Calculated properties

When the band of the symmetric W-C stretch of C bonded to O and W (one mode per cell) at the reacting site before the step W(CO)5* → W(CO)4* + CO* (earlier: W(CO)6 dissociates at its bond to CO) on uncovered (0001) face of ruthenium (1.0 nm² cell) is calculated with rev-vdW-DF2 (remark: not checked against measurements), the per-cell infrared absorption intensity for light polarized normal to the surface is 2.7 km/mol.
When the band of the Si-O stretch of OH bonded to Si and Y (one mode per cell) at the reacting site after the step Y-O-H* + HfCl4 → Y-O-HfCl3* + HCl (earlier: YCp3 binds at O-H and loses Cp as CpH, then H2O replaces the grafted group's Cp with OH, releasing CpH (twice)) on α-cristobalite SiO2(101) with 4.9 single silanols per nm² (1.6 nm² cell) is calculated with PBEsol (remark: not checked against measurements; another conformer than in r2SCAN+rVV10; one OH had gained or lost an atom beforehand, which the equation doesn't show; the product may have lower forms), the per-cell infrared absorption intensity for light polarized normal to the surface is 7.6 km/mol.
When the band of the S-H stretch of weakly hydrogen-bonded SH bonded to Si and Zn (one mode per cell) at the reacting site after the step S-H* + SiMe3(NMe2) → S-SiMe3* + HNMe2 on zinc-blende ZnS(110), with one H2S for each top Zn, a third of them split into SH and H (1.2 nm² cell) is calculated with r²SCAN+rVV10 (remark: not checked against measurements; the product may have lower forms), the per-cell infrared absorption intensity for light polarized normal to the surface is 3.8 km/mol.
When the band of the Ge-Si stretch of SiH2 bonded to Cl and Ge (one mode per cell) at the reacting site after the step SiH2Cl2(g) → SiH2Cl* + Cl* (at two bonded surface atoms (bare Si and bare Ge)) on Si(110) covered with hydrogen except at the reacting site (1.3 nm² cell) is calculated with rev-vdW-DF2 (remark: not checked against measurements; the product may have lower forms; less sure, as it couples to atoms that were held), the per-cell infrared absorption intensity for light polarized normal to the surface is 0.0 km/mol.
We ran PBEsol on the band of the O-H stretch of OH bonded to two Hf (the higher in wavenumber of 2 such; one mode per cell) at the reacting site after the step O-HfCl3* + H2O → O-HfCl2(OH)* + HCl (earlier: HfCl4 binds at O-H and loses Cl as HCl) on amorphous HfO$_2$ with a surface OH density of 6.7 nm⁻² (1.2 nm² cell) (remark: not checked against measurements; one small patch, and a learned potential made the glass; the product may have lower forms; rough, from few k-points) and found that its IR intensity per cell summed over both in-plane directions is 120 km/mol.
We ran r²SCAN+rVV10 on the band of the symmetric Al-N stretch of N bonded to two Al and two C (mixed with the motion of the slab's own bonds; one mode per cell) at the reacting site after the step SiMe3* → SiMe2* + Me* (earlier: SiMe3(NMe2) dissociates at its bond to NMe2) on uncovered (111) face of aluminum (1.1 nm² cell) (remark: not checked against measurements; the product may have lower forms) and found that its per-cell infrared absorption intensity for light polarized normal to the surface is 2.0 km/mol.
When the band of the antisymmetric deformation of CH3 bonded to N (the lower in wavenumber of 2 such; 2 modes per cell) at the reacting site after the step SiMe3(NMe2) → SiMe3* + NMe2* on uncovered (110) face of molybdenum (1.1 nm² cell) is calculated with rev-vdW-DF2 (remark: not checked against measurements; the product may have lower forms), the per-cell infrared absorption intensity for light polarized normal to the surface is 0.0 km/mol.
We ran PBEsol on the band of the symmetric Si-Cl stretch of Cl bonded to Si (mixed with the motion of the slab's own bonds; one mode per cell) at the reacting site after the step O-H* + SiCl4 → O-SiCl3* + HCl on hydroxyl-covered (0001) face of alpha-Al$_2$O$_3$ with 15.3 bridged OH groups/nm² (1.4 nm² cell) (remark: not checked against measurements; the product may have lower forms; less sure, as it couples to atoms that were held; rough, from few k-points) and found that its IR intensity per cell summed over both in-plane directions is 13 km/mol.
We ran PBEsol on the band of the scissor of NH2 bonded to two Si (one mode per cell) at the reacting site before the step N-MoF5* + NH3 → N-MoF4(NH2)* + HF (earlier: MoF6 binds at N-H and loses F as HF; one surface proton had also moved) on β-Si$_3$N$_4$(0001) (NH$_2$: 6.0 nm⁻², NH: 6.0 nm⁻²) (1.5 nm² cell) (remark: not checked against measurements; rough, from few k-points) and found that its IR intensity per cell summed over both in-plane directions is 98 km/mol.
We ran PBEsol on the band of the umbrella of CH3 bonded to Si (2 modes per cell) at the reacting site after the step O-H* + O-SiMe2(NMe2)* → (O)2SiMe2* + HNMe2 (earlier: SiMe2(NMe2)2 binds at O-H and loses NMe2 as HNMe2) on amorphous InGaZnO$_4$ with a surface OH density of 6.9 nm⁻² (1.2 nm² cell) (remark: not checked against measurements; one small patch, and a learned potential made the glass; the product may have lower forms; rough, from few k-points) and found that its IR intensity per cell summed over both in-plane directions is 110 km/mol.